Calculated properties

At the DFT-r2SCAN level, CaAgAsO4 (I-4) shows a mean electron effective mass of 0.49 electron masses. At the DFT-r2SCAN level, Fe on the Pd site (site 2 of 3) in tetragonal palladium monosulfide (1 out of 16) (remark: doubtful: the run may have ended in a false, metastable or unconverged electronic or spin state) shows a net spin moment of the cell of 2.074 μB and a largest spin moment on one atom of 2.270 μB. According to r2SCAN-L, rhombohedral Sb₂SrTi (R-3m) (remark: doubtful: it includes the strain energy of another functional's geometry) has a formation energy of -0.76 eV per atom. At the DFT-PBEsol level, the (110) surface of IrCo4Al5 (P4/mmm) (4.1 Å film) shows a surface energy of 2.50 J/m². According to DFT-r2SCAN, orthorhombic Br₃FeTl (Pnma) has a net magnetic moment of 0.80 μB per atom. According to DFT-r2SCAN, the (001) surface of CaMnF6 (Fm-3m) (12.1 Å film) has a largest spin moment on one atom of 2.753 μB. According to DFT-HSE06, Sc substituting for Pt in half-Heusler TiPtGe (F-43m) (1 in 8) has a calculated widest gap near the Fermi level of 0.674 eV, a calculated gap between filled and empty levels of 0.674 eV, a net spin moment of the cell of 3 μB and a largest spin moment on one atom of 0.642 μB. At the PET-OMat-S (machine-learned potential) level, tetragonal Co₂PdSi₂ (P4/mbm) shows a volume of 11.9 Å³ per atom. According to HSE06+D3(BJ), Ga on the vanadium site in hexagonal MoSe₂Te₂V (P-6m2) (1 out of 4) (remark: doubtful) has a net spin moment of the cell of 5.739 μB. At the DFT-r2SCAN level, Co on the Cu site in infinite-layer CaCuO₂ (1 out of 8) (remark: doubtful) shows a density of states within about 0.4 eV of the Fermi level of 0.093 states/eV per atom, a spin polarisation near the Fermi level of 1.96 % and a net spin moment of the cell of 1.897 μB. At the DFT-HSE06 level, tetragonal aluminium nitride (P4₂/mnm) shows a calculated band gap of 5.22 eV. In the lab, AlN (2H, P63mc) shows a band gap of 6.2 eV (direct). At the DFT-r2SCAN level, Bi on the Se site (next to 3 Ga) in a sheet of AlGaSe₂ (with 25% bismuth) shows a height between the outermost atoms of 5.338 Å, a mean distance from the doped site to its 3 nearest neighbours of 2.811 Å and a change in area per atom of 0.888 %. According to HISS, Ba2Ir2SO3 (Pm) has a density of states within about 0.4 eV of the Fermi level of 0.278 states/eV per atom. At the DD-r2SCANH level, Ba on the Cs site in trigonal CsP₂RbZn₂ (P-3m1) (1 out of 4) (remark: doubtful) shows a net spin moment of the cell of 0.500 μB and a largest spin moment on one atom of 0.022 μB. According to r2SCAN+rVV10, a (001) slab of orthorhombic CoMoNi₂ (Cmcm) (4.1 Å thick) has a calculated band gap of 0.00 eV. According to r2SCAN-L, a neutral Sc vacancy (8-fold site) in rhombohedral Cu₂MgPtSc₄ (R-3m) (32-atom cell, chemical potentials of the pure elements) (remark: doubtful: it includes the strain energy of another functional's geometry) has a formation energy of 1.65 eV.